InGaZnO4 (amorphous), H atom (neighbours Ga at 1.60 Å (which has 3 O); nearest O at 2.62 and 2.77 Å) at an O vacancy holding one H (charge 0; as H on metal; the missing O was bonded to 1 In, 1 Ga and 1 Zn; nearest metals Ga at 1.8 Å, In at 2.0 Å, Zn at 2.5 Å, Zn at 2.8 Å and Ga at 3.6 Å)
functional: LAK on r2SCAN geometries
remark: a learned potential made the glass; it may ionize in a larger cell; this form is never the stable one in HSE06
s contribution to the local spin moment in the PAW sphere: 0.027 electrons

the reaction Zn(C2H5)(hfac)* → Zn(hfac)* + C2H5* on Ir(111), hfac: hexafluoroacetylacetonate
functional: rev-vdW-DF2
remark: this method puts whole depositions too far uphill
reaction energy with each species adsorbed separately: -0.32 eV

loss of the cyclic CCH2CH2CHCHCH2CH2CH ligand from adsorbed Ru(cyclo-CCH2CH2CHCHCH2CH2CH) to the Ru(0001) surface, leaving Ru*
functional: rev-vdW-DF2
remark: this method puts whole depositions too far uphill
reaction energy with each species adsorbed separately: -0.08 eV

cation-codoped polar orthorhombic Hf0.5Zr0.5O2 containing La (3.12% of cation sites) and Ta (3.12% of cation sites), σ = 0, Hf15Zr15LaTaO64 SQS (one configuration), homogeneous P reversal through Pbcm, O anions traversing the metal planes
functional: r2SCAN+rVV10
volume per cation site (TS): 33.01 Å^3
calculated band gap (at the transition state): 4.19 eV

a free-standing (010) film of 2 cation layers cut from polar orthorhombic (Pca21) Hf0.5Zr0.5O2, polar axis c, Hf and Zr in alternate planes, in-plane lattice relaxed, with areas as cut, bare
functional: HSE06 on r2SCAN+rVV10 geometries
remark: not checked against measurements; the film left that phase as it relaxed, and what it became depends on the search
surface excess energy per unit area relative to the parent crystal, averaged over both sides: 1.542 J m⁻²
ΔE_tot w.r.t. the bulk P21/c phase: 1344.7 meV per cation
absolute electrostatic potential energy difference between the vacuum regions on either side of the slab: 0.00 eV

SiI3OC(CH3)(CHC(CH3)(O)) adsorbed on Si-terminated NiSi2(111)
functional: rev-vdW-DF2
remark: this method missed its lab check; a lower, chelated state may have been missed
adsorption energy ΔE_ads (exothermic negative): -1.96 eV
ΔE_f (references: CH4(g), H2O(g), SiH4(g), HI(g), H2(g)): 0.95 eV

α-cristobalite SiO2(101) surface with 4.9 single silanols/nm², etch step (*O)3Si(NH2) + HF(g) → (*O)3SiF + NH3(g) (HF replacing NH2), 1.63 nm² surface cell
functional: rev-vdW-DF2//r2SCAN+rVV10
remark: r2SCAN+rVV10 missed its lab check on barriers
activation energy E_a with respect to the adsorbed reactant state: 0.90 eV
energy of the transition state with respect to the infinitely separated reactants: 0.09 eV
reverse activation barrier with respect to the adsorbed final state: 1.05 eV

surface reaction CHCHO* + O* ⟶ CHCO* + OH* on the W(110) slab
functional: RPBE//rev-vdW-DF2
energy barrier measured from the isolated adsorbed reactants: 2.14 eV

gas-phase reaction HfCp2Cl2 + SiH(NH2)3 → HfHCpCl2 + Si(NH2)3(cyclo[CHCHCHCHCH]), second reactant: a molecular model of a hydride on nitride; surface modeled: silicon nitride
functional: ωB97X-D3(BJ)
length of the first reactant's hafnium–carbon bond undergoing reaction: 2.48 Å
Mayer bond order (MBO) of the reactive Hf–C bond in the first reactant: 1.80
Hirshfeld charge of Hf in the first reactant: 0.51 e
length of the reacting Si–H bond in the second reactant: 1.49 Å
Mayer bond order of the reacting Si-H bond in the second reactant: 0.95
Hirshfeld charge on Si in the second reactant: 0.42 e

Cl-terminated Si(100)-(2×1), one Cl per dimer atom, etch step (*Ge)2SiCl2 + HCl(g) → (*Ge)SiCl3 + *GeH (HCl breaking the Si-Ge back bond; once the site has reacted with 1 Cl2; Ge in place of two of the site's Si neighbours), 1.18 nm² surface cell
functional: HSE06-D3(BJ)//r2SCAN+rVV10
remark: r2SCAN+rVV10 missed its lab check on barriers; a lower path may exist; includes the strain of a crowded layer
energy barrier from the adsorbed state: 1.98 eV
E_TS − E_separated reactants: 1.80 eV
reverse activation barrier, E_a,rev: 1.83 eV
overall energy barrier (largest energy rise from any state to any later state): 1.98 eV

HfSi in Pnma, randomly distributed Si_Hf substitutional defects, concentration 12% on the hafnium sublattice, 6.2 per 100 sites overall
functional: GGA-PBEsol
remark: many defects may have changed form on relaxing; not fully relaxed
typical spacing from one hafnium atom to the closest other hafnium atom: 3.30 Å
typical separation of Hf from its nearest Si neighbour: 2.67 Å
typical spacing from one silicon atom to the closest other silicon atom: 2.42 Å

(110) surface of niobium carrying 0.8 F per nm² on the terrace, etch step *NbOF2 + *F → NbOF3(g) (the Nb is an adatom, and takes F from the terrace), 1.23 nm² surface cell
functional: r2SCAN+rVV10
remark: not checked against measurements
desorption energy of the product molecule: 3.45 eV
energy cost of releasing the gaseous product from its lowest adsorbed form found: 3.65 eV

wurtzite GaN with Mg on 25% of the cation sites and Ge on 25% of the cation sites, stress-free, one quasi-random Ga24Mg12Ge12N48 cell
functional: r²SCAN
remark: not checked against measurements
low-frequency dielectric constant for E ⊥ c, clamped cell: 9.66
static dielectric constant along c at fixed strain: 10.59

amorphous Si3N4 with 4.3 NH2 and 4.3 NH per nm², reaction [C11H19O2]* + RuO4 → [C11H19O2]O2RuO2* at a full inhibitor layer of 2,2,6,6-tetramethyl-3,5-heptanedione (enol) (bound by Hthd + NH2* → C11H19O2* + NH3; 1.7 per nm²), 1.16 nm² cell, gas at 10 Pa
functional: transition-state theory on optB88-vdW//r2SCAN+rVV10
remark: not checked against measurements; its edge-sharing tetrahedra may be unusually reactive; its electronic state is in doubt; one patch of a glass that a learned potential made; the slab has a lower form; with estimated vibrations
activation energy of the reaction from the adsorbed state, from the local Arrhenius slope at 250 °C: 1.09 eV
log10[k(250 °C)/s⁻¹] for the adsorbed precursor state reacting: 0.6
log10 of forward reaction events per site per second at 250 °C, disregarding the reverse reaction: -5.2

HfSiO4 in I41/amd, vacancy of Si, net spin 3 μB at charge +1 and 2 μB at charge 0
functional: DD-r2SCAN
remark: the same atoms are lower as another defect; the spin is unsure; such values missed their lab check
E(q = +1, R_eq of q = 0) − E(q = +1, R_eq of q = +1): 1.68 eV
Huang–Rhys factor S for relaxation in charge state +1 from the geometry of charge state 0: 51
effective phonon energy ħΩ in charge state +1, along the +1/0 configuration coordinate: 29 meV
E(q = 0, R_eq of q = +1) − E(q = 0, R_eq of q = 0): 1.54 eV
Huang–Rhys factor S for relaxation in charge state 0 from the geometry of charge state +1: 40
effective phonon energy ħΩ in charge state 0, along the +1/0 configuration coordinate: 34 meV

gas-phase ion-pair formation e⁻ + AlH2(OEt) → AlH(OEt)⁺ + H⁻ + e⁻
functional: ωB97M-V//ωB97X-D3(BJ)
remark: not checked against measurements
thermodynamic threshold (T = 0 K): 9.51 eV

bare copper(111), reaction Hf(NMe2)4 → C8H23HfN4* + H* (by C-H scission; Hf(NMe2)4 = tetrakis(dimethylamido)hafnium) at a full inhibitor layer of acetic acid (bound by AcOH → C2H3O2* + ½ H2; 6.7 per nm²), less one molecule per cell,, 1.48 nm² slab cell, gas phase at 10 Pa
functional: transition-state theory on rev-vdW-DF2//r2SCAN+rVV10
remark: not checked against measurements; with estimated vibrations
activation energy of the reaction from the adsorbed state, from the local Arrhenius slope at 250 °C: 1.12 eV
log10[k(250 °C)/s⁻¹] for the adsorbed precursor state reacting: -0.9
log10 of the probability of reaction per gas-surface collision at 250 °C: -15.4

Cl atom transfer from adsorbed Al(CH3)3Cl to the Al-terminated RuAl(100) surface, leaving Al(CH3)3*
functional: RPBE//rev-vdW-DF2
remark: an adsorbate has partly split; the top lies below the separated reactants or products
E_a from the adsorbed reactant: -0.02 eV

perovskite NaTaO3, (001) film at +3% biaxial strain, space group Cc, pseudocubic axes a ≤ b
functional: r2SCAN+rVV10
remark: not checked against measurements
cell length a: 3.983 Å
b lattice parameter: 3.983 Å
c-axis lattice constant: 3.829 Å
volume per f.u.: 60.76 Å^3
average inter-octahedral bond angle at the shared anions: 159.7 deg
maximum angular distortion of the unit cell from 90°: 0.1 deg

parallel bilayer of MgCl2 on H-MoTe2 in AbA BcA stacking, site order bottom to top, uppercase = anion, coherently strained layers
functional: r2SCAN+rVV10
remark: not checked against measurements
E_VBM(K) − E_vac (top side): -4.947 eV
layer-projected weight of the valence band maximum (VBM) on layer 1 from the bottom: 100 %
layer-projected weight of the valence band maximum (VBM) on layer 2 from the bottom: 0.00 %
conduction band edge at K with respect to the vacuum level above the slab: -3.819 eV
contribution of layer 1 from the bottom to the conduction band minimum: 100 %
contribution of layer 2 from the bottom to the conduction band minimum: 0.00 %

Mg-doped polar orthorhombic HfO2 (Pca2₁) with Mg on 3.12% of cation sites and charge-compensating vacancies on 1.56% of O sites, Hf31MgO63 SQS (one configuration), (111) film strained biaxially by +1%, collective polarization reversal with role reversal of polar and spacer layers
functional: GGA-PBEsol
remark: not checked against measurements
E_reversed − E_initial (dopants fixed in place): 15.3 meV per formula unit
half of the polarisation reversal 2P_s along the c-axis: 49.1 μC/cm2

the gas-phase reaction LuEt3 → LuHEt2 + C2H4
functional: PBE0-D3(BJ)
remark: not checked against measurements
ΔH(298 K) of reaction: 128.5 kJ/mol
reaction entropy ΔS_r (298 K, 1 bar): 160 J/(mol K)

ZrCl4 on H-terminated Si0.5Ge0.5(100)-(2×1), with one H per dimer atom, molecular adsorbate, areal density 0.82 nm⁻²
functional: r2SCAN+rVV10
remark: one random arrangement of the alloy
Q_Bader(adsorbate), net: -0.07 e
shift in the local vacuum level above the surface upon adsorption: 0.39 eV

the gas-phase reaction Al(CH3)3 + Si(NH2)4 → Al(NHSi(NH2)3)(CH3)2 + CH4, second reactant: a molecular model of an amino group; surface modeled: silicon nitride
functional: ωB97M-V//ωB97X-D3(BJ)
remark: not checked against measurements; the new group bends back onto the metal, which a surface may not allow
molar reaction enthalpy Δ_rH at T = 298 K: -157.8 kJ/mol
Gibbs free energy of the products relative to the reactants at 100 °C and 1 bar: -145.8 kJ/mol
Gibbs free energy of the products relative to the reactants at 200 °C and 1 bar: -142.5 kJ/mol
Gibbs free energy of the products relative to the reactants at 300 °C and 1 bar: -139.1 kJ/mol
Gibbs free energy of the products relative to the reactants at 400 °C and 1 bar: -135.7 kJ/mol

gas-phase dissociative electron attachment e⁻ + Sn(CH2SiMe3)Cl3 → SnCl3⁻ + CH2SiMe3
functional: PBE0-D3(BJ)//ωB97X-D3(BJ)
remark: not checked against measurements
thermodynamic threshold (T = 0 K): -1.07 eV

reaction Al(EtCp)(CH3)* → Al(EtCp)* + CH3* on Al/Ni-terminated NiAl(110)
functional: harmonic transition-state theory on rev-vdW-DF2
remark: this method missed its lab check on barriers
log10(k_1/s⁻¹), forward step, T = 200 °C: 8.6
log10(k_1/s⁻¹), forward step, T = 300 °C: 9.2
log10(k_1/s⁻¹), forward step, T = 400 °C: 9.6
lg(k_rev/s⁻¹) at 300 °C, site-normalised, unit coverages: 9.6

free-standing θ-Al2O3(100) slab (C2/m) with 6 cation layers, Miller indices referred to a 11.8 × 2.9 × 5.6 Å cell, 2×1 surface cell, 2 H2O adsorbed per 33 Å² cell on each surface
functional: r2SCAN+rVV10
remark: not checked against measurements
surface stress component parallel to the 5.81 Å lattice vector (positive = tensile): 0.10 N/m
surface stress perpendicular to the 5.81 Å cell edge (tensile positive): 0.88 N/m
absolute value of the shear surface stress τ_xy with x parallel to the 5.81 Å lattice vector: 0.03 N/m

Al2Ti in Cmmm, Al_i center, cell chosen so that a < b
functional: r2SCAN + transition-state theory with r2SCAN vibrations
remark: this method missed its lab check on diffusion in compounds
base-10 logarithm of the b-axis defect diffusivity in cm²/s at 300 °C: -17.7

a-In-Zn-O (cation ratio In:Zn = 1:1), O atom (of a hydroxyl; neighbours Zn at 2.13 Å (which has 4 O), In at 2.19 Å (6 O), In at 2.20 Å (6 O); H at 1.010 Å; 1.01 Å from the defect) at interstitial H (charge +1; as a hydroxyl; nearest metals Zn at 2.4 Å, Zn at 2.6 Å, In at 2.6 Å, In at 2.8 Å and In at 3.0 Å), spectral broadening 1 eV, measured ZnO peak used as the energy calibration standard
functional: r2SCAN with a full core hole
remark: such values missed their lab check; a learned potential made the glass
rising-edge energy at 0.25 Mb in the O K-edge absorption spectrum: 533.09 eV
normalized first moment of the O K-edge XAS spectrum over 528–548 eV: 539.49 eV
O K-edge XAS peak position (1st of 3 peaks): 534.8 eV
O K-edge absorption peak energy (2nd of 3 peaks): 536.8 eV
O K-edge XAS peak energy E_peak (3rd of 3): 540.4 eV

Ru2Si in Pnma
functional: GGA-PBEsol
remark: not checked against measurements
resistivity–mean free path product for transport along a, constant-λ approximation: 15.2 ×10⁻¹⁶ Ω m²
ρλ along the b axis at constant λ: 9.47 ×10⁻¹⁶ Ω m²
ρλ along the c axis at constant λ: 14.2 ×10⁻¹⁶ Ω m²
product of bulk resistivity and electron mean free path, averaged over current directions, with constant mean free path: 12.4 ×10⁻¹⁶ Ω m²

elementary step Ti(CH3CH(CH3)O)(NH)* → Ti(NH)* + CH3CH(CH3)O* over N–Ti-terminated TiN(100)
functional: harmonic transition-state theory on rev-vdW-DF2
remark: this method missed its lab check on barriers
log10(k_1/s⁻¹), forward step, T = 200 °C: -10.1
log10(k_1/s⁻¹), forward step, T = 300 °C: -6.2
log10(k_1/s⁻¹), forward step, T = 400 °C: -3.4
lg(k_rev/s⁻¹) at 300 °C, site-normalised, unit coverages: 6.9

aqueous cleavage of the B-O bond of [B(OH)3-OSiH3]⁻ (a cluster model of borosilicate glass) by water, 3 further explicit waters, in pure water, dissociative path
functional: ωB97M-V/SMD//B3LYP-D4
remark: this method missed its lab check
activation free energy at 25 °C (largest rise from the reactants or any earlier minimum): 41.7 kJ/mol
base-10 logarithm of the per-bond Eyring rate (s⁻¹) in neat water at 25 °C: 5.5